amorphous InGaZnO4, Ga atom (neighbours O at 1.80, 1.83 and 1.84 Å; H at 1.66 Å; nearest metal Zn at 2.91 Å; 1.66 Å from the defect) at an O vacancy holding one H (charge +1; as H on metal; the missing O was bonded to 1 In, 1 Ga and 1 Zn; nearest metals Ga at 2.0 Å, Zn at 2.0 Å, In at 2.5 Å, Zn at 3.2 Å and In at 3.4 Å); LAK on r²SCAN geometries (remark: such values missed their lab check; a learned potential made the glass); ⁷¹Ga quadrupole coupling constant (C_Q) 13.1 MHz; quadrupole asymmetry parameter η 0.60